SiGe (C2/m), (001) surface, 13.4 Å film, hydrogen-capped; LDA (remark: doubtful: the cell's symmetry or starting geometry may have kept it from a lower structure); ionization energy: 4.78 eV
AlInS2 (#46), (010) slab, 18.0 Å film; GGA-PBEsol; ionization energy: 5.07 eV
Mg2Zn3Se5 (I-4m2), (100) surface, 8.1 Å film; GGA-PBEsol; ionization energy: 5.94 eV
BeP2 (P21/c), (001) surface, 10.3 Å film; HSEsol; ionization energy: 5.61 eV
HfSi2C3 (Imm2), (100) surface, 9.6 Å film; HISS; ionization energy: 5.01 eV
SrSn2Se3 (P-3m1), (10-10) surface, 7.4 Å film; GGA-PBEsol; ionization energy: 4.87 eV
AlOCl (Pca21), sheet, 1 layer; r2SCAN+D3(BJ); ionization energy: 8.48 eV
PdRbCsSe2 (#44), (010) slab, 19.0 Å film; HSE; ionization energy: 4.49 eV
Ge3SeTe2 (#156), (11-20) slab, 6.1 Å film; r²SCAN; ionization energy: 5.17 eV
Nd2LiO3H (#71), (010) slab, 5.5 Å film; HSE; ionization energy: 3.46 eV
BeZn3S2Se2 (R3m), (11-20) surface, 3.8 Å film; GGA-PBEsol; ionization energy: 6.10 eV
BiSbSe3 (#31), two-dimensional structure, 1 layer; SG4 (remark: doubtful); ionization energy: 5.12 eV
Sc4BBr3Cl2 (#12), (010) slab, 7.2 Å film; HSE; ionization energy: 2.77 eV
rocksalt strontium sulfide (#225), (001) slab, 14.9 Å film; LDA; ionization energy: 4.78 eV
calcium peroxide (#33), (010) slab, 3.6 Å film; GGA-PBEsol; ionization energy: 5.28 eV
ZnMg2N2 (#12), (100) slab, 9.3 Å film; GGA-PBEsol; ionization energy: 4.70 eV
rubidium hexaiodopalladate (#87), (101) slab, 12.7 Å film; HSE; ionization energy: 6.13 eV
CdPbBr2I2 (#12), two-dimensional structure, 3 layers; N12; ionization energy: 6.19 eV
RbICl (#2), (100) slab, 18.3 Å film; rMGGAC; ionization energy: 5.82 eV
Sn2Pb3Se2Te3 (#12), (100) slab, 6.4 Å film; r²SCAN; ionization energy: 4.54 eV
indium phosphide (#136), (100) slab, 10.8 Å film; r2SCAN+D3(BJ)-ATM; ionization energy: 5.48 eV; vs experiment: InP (F-43m): ionisation energy = 5.65 eV ((100) face, cleaned and annealed surface, UV photoemission)
InNa5O4 (#59), (010) slab, 3.8 Å film; r²SCAN; ionization energy: 3.61 eV
Pb2CaO2Cl2, two-dimensional structure; r²SCAN; ionization energy: 6.39 eV
AgYSrSSe2 (#63), (110) slab, 7.8 Å film; HSE; ionization energy: 5.60 eV